Calculated properties

We ran r2SCAN-D4/SMD//B3LYP-D4 on the aqueous cleavage of the Si-N bond of SiCl(OH)2-NHSiH3 (a cluster model of nitride with leftover Cl) by OH⁻ (3 further explicit waters, etchant at 1 mol/L, associative path) (remark: this method missed its lab check; a lower path may exist; ωB97M-V's Si-N barriers are far below those from measured etch rates) and found that its Gibbs energy barrier at 25 °C (largest rise from the reactants or any minimum reached first) is 62.5 kJ/mol and its log10 of the Eyring rate per bond in s⁻¹ (25 °C, 1 mol/L of etchant) is 1.8.
When the reaction Hf(NEtMe)4 → HfC12H32N4(H)* (in which the surface's O-H bond parts, with what it took from the surface in brackets; Hf(NEtMe)4 = tetrakis(ethylmethylamido)hafnium) at a full inhibitor layer of acetylacetone (enol) (bound by Hacac + OH* → C5H7O2* + H2O; 3.3 per nm²), less one molecule per cell, on a-HfO2 (6.7 OH/nm²) (1.19 nm² cell) is calculated with rev-vdW-DF2//r2SCAN+rVV10 (remark: not checked against measurements; crowded by its periodic images; one patch of a glass that a learned potential made), the activation barrier (from the adsorbed state) is 1.13 eV.